When the gas-phase reaction RuCp2 + SiF(OSiH3)3 → RuCpF + Si(OSiH3)3(cyclo[CHCHCHCHCH]) (second reactant: a molecular model of a fluoride; surface modeled: silica) is calculated with transition-state theory with Eckart tunneling on PBE0-D3(BJ)//ωB97X-D3(BJ) (remark: not checked against measurements; in ωB97M-V at 300 °C it's limited by the products' separation, so only an upper bound), the log10 rate constant (cm3 molecule-1 s-1, 100 °C, high-P limit) is -58.9, the log10 rate constant (cm3 molecule-1 s-1, 200 °C, high-P limit) is -48.0, the log10 rate constant (cm3 molecule-1 s-1, 300 °C, high-P limit) is -40.8 and the log10 rate constant (cm3 molecule-1 s-1, 400 °C, high-P limit) is -35.8.

We ran DLPNO-CCSD(T)/CBS//B3LYP-D4 plus ωB97M-V/SMD solvation on Si–Si oxidation by HO2⁻(aq) in silicon modeled as the SiH2(OH)-SiF3 cluster (microsolvated by 3 additional H2O, etchant at 1 M, multistep oxidative route, not the lowest identified) (remark: this method missed its lab check) and found that its Gibbs free energy barrier at 25 °C (largest rise from the reactants or any preceding minimum) is 32.1 kJ/mol.

When removal of one neutral oxygen atom from TaOF⁺ in vacuum to leave TaF⁺ is calculated with ωB97M-V//ωB97X-D3(BJ) (remark: not checked against measurements), the energy change on dissociation at 0 K is 7.19 eV.

We ran RPBE on P_Cu at the metastable Σ5 (310)[001] STGB in θ-CuAl2 (solute coverage of one atom per 0.91 nm²) (remark: not checked against measurements) and found that its Rice-Wang change in work of separation per solute atom, solute left in its as-cleaved position (negative if embrittling) is -0.40 eV.

When substitutional Sn on the P site in zinc-blende gallium monophosphide is calculated with DD-RSH-CAM, the minimum Sn–Ga interatomic distance in charge state +1 is 2.51 Å, the off-center displacement of Sn (charge state +1) is 0.09 Å, the minimum Sn–Ga interatomic distance in charge state 0 is 2.50 Å, the off-center displacement of Sn (charge state 0) is 0.03 Å, the minimum Sn–Ga interatomic distance in charge state -1 is 2.50 Å and the off-center displacement of Sn (charge state -1) is 0.02 Å.

We ran transition-state theory on r2SCAN+rVV10 on the reaction MoO2Cl2 → MoO2Cl* + Cl* at a full inhibitor layer of ethanol (bound by EtOH → C2H5O* + ½ H2; 4.2 per nm²) on clean Pt(111) surface (10 Pa gas pressure, 1.67 nm² cell) (remark: not checked against measurements; from a constrained structure, not a true saddle; the inhibitors move aside, over an unknown barrier; the product can fall back, so it assumes a further step that takes 1 s; the reference layer relaxed to a lower form; the top may be a constrained point on the way into the layer; with estimated vibrations) and found that its log10 of the net rate per site in s⁻¹ at 250 °C, ignoring competing reactions is -3.7, its log10 of the net rate per site in s⁻¹ at 400 °C, ignoring competing reactions is -5.8 and its log10 of the net rate per site in s⁻¹ at 550 °C, ignoring competing reactions is -7.1.

We ran transition-state theory on r2SCAN+rVV10 on the reaction MoCl5 → MoCl4* + Cl* at a full inhibitor layer of acetic acid (bound by AcOH + OH* → C2H3O2* + H2O; 5.7 per nm²), less one molecule per cell, on wurtzite CoO(0001) with 5.7 bridging OH per nm² (a model of native cobalt oxide) (10 Pa gas pressure, 1.40 nm² cell) (remark: not checked against measurements; from a constrained structure, not a true saddle; its electronic state is in doubt; the rate leaves out the wait in a deeper state, so may be far too fast; the top may be a constrained point on the way into the layer; with estimated vibrations) and found that its Arrhenius activation energy of the reaction from the adsorbed state at 400 °C is 0.40 eV, its lg(A/s⁻¹) for the forward reaction of the adsorbed reactant, T = 400 °C is 13.2, its log10 of the surface reaction rate constant relative to the adsorbed state, k in s⁻¹, T = 400 °C is 10.2 and its log10 of the fraction of impinging molecules that react at 400 °C is 0.0.

We ran r2SCAN on PBEsol geometries on Fe on Mo's site at the 1/2⟨111⟩ screw dislocation in molybdenum (Im-3m) (1/2⟨111⟩ dislocation, line along ⟨111⟩, one defect every 8.1 Å along the dislocation) (remark: this method missed its lab check in other metals) and found that its binding energy to the dislocation (positive = attractive) is 0.40 eV.

When the gas-phase abstraction Si(CH3)3(N(CH3)2) + CH3 → Si(CH2)(CH3)2(N(CH3)2) + CH4 is calculated with PW6B95-D3(BJ)//ωB97X-D3(BJ) (remark: the same calculation in ωB97M-V missed its lab check on activation energies), the activation enthalpy at 298 K relative to the separated reactants on the doublet surface is 39.6 kJ/mol.

We ran ωB97M-V/SMD//B3LYP-D4 on the aqueous cleavage of the Si-O bond of SiF2-O in the ring SiF2O(SiH2O)3 (a cluster model of SiO2) by F⁻ (plus 3 explicit H2O, etchant conc. 1 M, proceeding associatively) (remark: this method missed its lab check) and found that its electronic energy of INT3 (adduct) relative to the separated reactants is -74.4 kJ/mol, its electronic energy of the fourth transition state (Si–O bond breaking) with respect to the isolated reactants is -64.1 kJ/mol and its relative electronic energy of the product complex (separated reactants set to zero) is -90.6 kJ/mol.

When Cl on O's site in amorphous InGaZnO4 of low density (5.24 g/cm³) (at an O site originally bonded to Ga at 1.82 Å, Zn at 1.90 Å, In at 2.11 Å, Fermi level at the conduction band minimum, against ½Cl2 and ½O2) is calculated with HISS (remark: a learned potential made the glass; not checked against measurements; one site in one model; the ion has left its site, so it's more like an interstitial near a neutral vacancy), the E_form, charge state -1 is 2.12 eV.

When the second intermediate in the aqueous cleavage of the Ge-Ge bond of Ge(OH)3-GeH3 (a cluster model of germanium) by HF2⁻ (3 further explicit waters, etchant at 1 mol/L, associative path; at this point: with the bond broken and a new group on the center) is calculated with B3LYP-D4/C-PCM, the distance between the central Ge and the leaving Ge is 4.408 Å, the internuclear separation R(Ge–F) of the new bond is 1.760 Å and the bond angle between the newly attached and departing groups is 110 °.